DFT results

Q: What does r²SCAN give for Cs₂PbZn₂S₄ in C2/m?
A: The minimum first-shell distance around Pb is 2.951 Å and the longest Pb bond length in the first coordination shell is 3.084 Å.